the splitting of a free SiCl₂I molecule into neutral SiCl₂ and I fragments was studied in PBE0-D3(BJ)//ωB97X-D3(BJ) (remark: not checked against measurements), where its ΔE_diss(0 K) equals 1.62 eV.
the dissociation of gaseous As(SiH₃)₂ into As(SiH₃) and SiH₃ was studied in PBE0-D3(BJ)//ωB97X-D3(BJ) (remark: not checked against measurements), where its ΔE_diss(0 K) equals 2.66 eV.
the gas-phase dissociation HfF4(AsH3) → HfF3(AsH3) + F was studied in B2GP-PLYP-D3(BJ)//ωB97X-D3(BJ) (remark: not checked against measurements), where its ΔE_diss(0 K) equals 7.00 eV.
Within r2SCAN-D4//ωB97X-D3(BJ), the gas-phase dissociation MoO2Cl2(OH2) → MoO2Cl2 + H2O (remark: not checked against measurements) is found to have a ΔE_diss(0 K) of 0.32 eV.
Within r2SCAN-D4//ωB97X-D3(BJ), the gas-phase dissociation RhFCl → RhCl + F (remark: not checked against measurements) is found to have a ΔE_diss(0 K) of 4.22 eV.
Within CCSD(T)//ωB97X-D3(BJ), the gas-phase dissociation Si(OH)3(OMe) → Si(OH)2(OMe) + OH (remark: not checked against measurements) is found to have a ΔE_diss(0 K) of 5.93 eV.
the splitting of a free CBr₃ molecule into neutral CBr₂ and Br fragments was studied in B2GP-PLYP-D3(BJ)//ωB97X-D3(BJ) (remark: not checked against measurements), where its ΔE_diss(0 K) equals 2.36 eV.
Within B2GP-PLYP-D3(BJ)//ωB97X-D3(BJ), the dissociation of gaseous Zn(CF₃)₂ into Zn(CF₃) and CF₃ (remark: not checked against measurements) is found to have a ΔE_diss(0 K) of 2.96 eV.
Within B2GP-PLYP-D3(BJ)//ωB97X-D3(BJ), the gas-phase dissociation Si(vinyl)4 → Si(vinyl)3 + C2H3 (remark: not checked against measurements) is found to have a ΔE_diss(0 K) of 4.11 eV.
Within r2SCAN-D4//ωB97X-D3(BJ), the splitting of a free ReO₂Cl₃ molecule into neutral ReO₂Cl₂ and Cl fragments (remark: not checked against measurements) is found to have a ΔE_diss(0 K) of 2.20 eV.
the gas-phase dissociation SiMe3(NiPr2) → SiMe2(NiPr2) + CH3 was studied in ωB97M-V//ωB97X-D3(BJ) (remark: not checked against measurements), where its ΔE_diss(0 K) equals 3.94 eV.
Within CCSD(T)//ωB97X-D3(BJ), the gas-phase dissociation Sb(OMe) → Sb + OCH3 (remark: not checked against measurements) is found to have a ΔE_diss(0 K) of 2.45 eV.
Within B2GP-PLYP-D3(BJ)//ωB97X-D3(BJ), the gas-phase dissociation InMe2(CH2tBu) → InMe(CH2tBu) + CH3 (remark: not checked against measurements) is found to have a ΔE_diss(0 K) of 2.63 eV.
Within B2GP-PLYP-D3(BJ)//ωB97X-D3(BJ), the dissociation of gaseous As(OH)₂ into As(OH) and OH (remark: not checked against measurements) is found to have a ΔE_diss(0 K) of 3.50 eV.
Within r2SCAN-D4//ωB97X-D3(BJ), the gas-phase dissociation SnH2(iPr) → SnH2 + iPr (remark: not checked against measurements) is found to have a ΔE_diss(0 K) of 1.34 eV.
the gas-phase dissociation InCl(NMe2)2 → In(NMe2)2 + Cl was studied in B2GP-PLYP-D3(BJ)//ωB97X-D3(BJ) (remark: not checked against measurements), where its ΔE_diss(0 K) equals 3.98 eV.
Within PBE0-D3(BJ)//ωB97X-D3(BJ), the gas-phase dissociation Mo(NtBu)F → Mo(NtBu) + F (remark: not checked against measurements; a ground state's spin is unsure) is found to have a ΔE_diss(0 K) of 6.38 eV.
Within CCSD(T)//ωB97X-D3(BJ), the gas-phase dissociation P(vinyl) → P + C2H3 (remark: not checked against measurements) is found to have a ΔE_diss(0 K) of 3.54 eV.
Within r2SCAN-D4//ωB97X-D3(BJ), the gas-phase dissociation SeMe(iPr) → Se(iPr) + CH3 (remark: not checked against measurements) is found to have a ΔE_diss(0 K) of 2.46 eV.
Within r2SCAN-D4//ωB97X-D3(BJ), the gas-phase dissociation SbH2I → SbHI + H (remark: not checked against measurements) is found to have a ΔE_diss(0 K) of 2.57 eV.
the splitting of a free MoOF₂ molecule into neutral MoF₂ and O fragments was studied in CCSD(T)//ωB97X-D3(BJ) (remark: not checked against measurements; some of this molecule's thresholds have a large triples correction), where its ΔE_diss(0 K) equals 6.87 eV.
the gas-phase dissociation GaHMe → GaH + CH3 was studied in B2GP-PLYP-D3(BJ)//ωB97X-D3(BJ) (remark: not checked against measurements), where its ΔE_diss(0 K) equals 1.46 eV.
the gas-phase dissociation CuCp(PF3) → CuCp + PF3 was studied in B2GP-PLYP-D3(BJ)//ωB97X-D3(BJ) (remark: not checked against measurements), where its ΔE_diss(0 K) equals 2.09 eV.
the splitting of a free LuF₂ molecule into neutral LuF and F fragments was studied in PBE0-D3(BJ)//ωB97X-D3(BJ) (remark: not checked against measurements), where its ΔE_diss(0 K) equals 5.80 eV.